{"compound": "ordered Mg0.9375Zn0.0625O(100) slab", "space_group": "Im-3m", "method": "r²SCAN+rVV10", "specific surface energy [J/m2]": 1.25}
{"compound": "ordered AlAs0.25P0.75(21-30) slab", "space_group": "P6_3mc", "method": "r²SCAN+rVV10", "specific surface energy [J/m2]": 1.03}
{"compound": "Ba3Ca3Au2Si", "space_group": "P-62m", "system": "(21-30) surface", "method": "r²SCAN", "specific surface energy [J/m2]": 0.45}
{"compound": "Ta4RePt2(001) slab", "space_group": "I4/mmm", "method": "r²SCAN", "specific surface energy [J/m2]": 2.13}
{"compound": "ZnBeTe2", "space_group": "P-4m2", "system": "(100) surface", "method": "r²SCAN+rVV10", "specific surface energy [J/m2]": 0.50}
{"compound": "ordered Ta0.75Nb0.25N(40-41) slab", "space_group": "P-6m2", "method": "r²SCAN", "specific surface energy [J/m2]": 3.17}
{"compound": "Mg3Al14O24(01-13) slab", "space_group": "P-3m1", "method": "r²SCAN", "remark": "may be polar", "specific surface energy [J/m2]": 1.86}
{"compound": "IrAsSe(011) slab", "space_group": "Pmn2_1", "method": "r²SCAN+rVV10", "remark": "may be polar", "specific surface energy [J/m2]": 1.75}